Simulation summary

The band of the rock of CH3 bonded to C (mixed with the C-C stretch of CH3 bonded to C; the 3rd highest in wavenumber of 3 such; 2 modes per cell) at the reacting site after the step O-AlMe(OiPr)* + H2O → O-Al(OH)(OiPr)* + CH4 (earlier: AlMe2(OiPr) monomer binds at O-H and loses Me as CH4) on amorphous InGaZnO₄ surface with 6.9 OH groups per nm² (1.2 nm² cell) was studied in r²SCAN+rVV10 (remark: not checked against measurements; one small patch, and a learned potential made the glass; the product may have lower forms), where its IR intensity per cell with the field normal to the surface equals 1.2 km/mol. A cadmium-on-aluminum substitution in Ga₇AlAs₈ [No. 216] (an ordered alloy, with the pure elements as reservoirs) was studied in rev-vdW-DF2 with HSE06 band edges (remark: not checked against measurements), where its formation energy for EF in the middle of the band gap equals 1.31 eV and its energetically most favorable charge state, Fermi level halfway between VBM and CBM equals -1 e. Within r²SCAN+rVV10, oxygen-deficient ferroelectric o-phase Hf₀.₅Zr₀.₅O₂ (Pca2_1), uncompensated, O-site vacancy fraction 1.56% ((111) film at 0% biaxial strain, one quasi-random Hf16Zr16O63 cell, uniform polarization reversal with the polar and spacer layers swapping roles) is found to have an average anion displacement relative to the cations of 0.578 Å and an effective charge per anion over the polarization reversal path of -1.99 e. Within HSE06, Mg on Hf's site next to Si on Hf's site in monoclinic HfO2 [P21/c] (charge -1, spin 1/2, about C1 symmetry, nucleus: Hf with 7 O at 2.06 to 2.24 Å, 3.06 Å from the atom with the most spin) (remark: this charge is never the stable one) is found to have an atomic spin population (Voronoi partitioning) of -0.004 electrons and an integrated d spin density inside the atomic PAW sphere of -0.004 electrons.